Simulation summary

Al2GeSiO7 [Cm]
functional: GGA-PBEsol
mean distance from the Al site to its 6 nearest neighbours: 2.052 Å

AlBiS<sub>3</sub> [P2<sub>1</sub>/m, No. 11]
functional: GGA-PBEsol
mean distance from the Al site to its 6 nearest neighbours: 2.435 Å